bare Pt(111), MoO2Cl2 adsorbed on a full inhibitor layer of pyridine (bound by pyridine → C5H4N* + ½ H2; 4.2 per nm²), less one molecule per cell,, 1.67 nm² cell by r²SCAN+rVV10 → shortest molybdenum–platinum distance, from the molecule to the surface 2.55 Å, shortest oxygen–platinum distance, from the molecule to the surface 2.07 Å, Mo height of the precursor above the pristine layer's top heavy atom -1.9 Å, q_Bader of the adsorbed molecule -0.70 e